First-principles data

Bi1 Ir1 O4 (P1̄), neutral Ir-site vacancy (VIr), 36-atom supercell, elemental reference states; HSE06 (remark: doubtful: it includes the strain energy of another functional's geometry); E_form: 6.32 eV